At the LDA+SOC level, UN2 (uranium dinitride) (Fm-3m) shows a formation enthalpy of -1.70 eV atom⁻¹.

At the RPA@r²SCAN level, AlB4N4P (Cm) shows a formation enthalpy of -0.82 eV atom⁻¹.

At the r²SCAN-L level, Zr3Ti2Ir3 (P63/mcm) (remark: doubtful: it includes the strain energy of another functional's geometry) shows a formation enthalpy of -0.83 eV atom⁻¹.

At the LDA level, MgZn3Cd2S4Se2 (P1) (remark: doubtful: it includes the strain energy of another functional's geometry) shows a formation enthalpy of -0.84 eV atom⁻¹.

At the HSE06 level, Pd3S (Cmcm) (remark: doubtful: it includes the strain energy of another functional's geometry) shows a formation enthalpy of -0.39 eV atom⁻¹.

At the r2SCAN level, MgRuAs (P-62m) shows a formation enthalpy of -0.44 eV atom⁻¹.

At the vdW-DF2 level, Sc3Cu3Se4S2 (Cm) shows a formation enthalpy of -1.23 eV atom⁻¹.

At the HSE06 level, Pd6AgAlGa (Fmm2) shows a formation enthalpy of -0.62 eV atom⁻¹.

At the r²SCAN+D3(BJ) level, BeHg3Te4 (Amm2) shows a formation enthalpy of -0.18 eV atom⁻¹.

At the PBEsol level, Ba3MgCd3Au4 (Cm) shows a formation enthalpy of -0.55 eV atom⁻¹.

At the r2SCAN level, GaAlP2 (R-3m) shows a formation enthalpy of -0.40 eV atom⁻¹.

At the TM level, Zr2Ir3Ni3 (Pmmm) (remark: doubtful: it includes the strain energy of another functional's geometry) shows a formation enthalpy of -0.55 eV atom⁻¹.